Computed values

* NaBiCu2O4 (Imm2): r2SCAN volume 12.6 Å³ per atom
* Cs<sub>3</sub>AsCl<sub>6</sub> (Fm-3m, No. 225): r2SCAN+rVV10 volume 36.1 Å³ per atom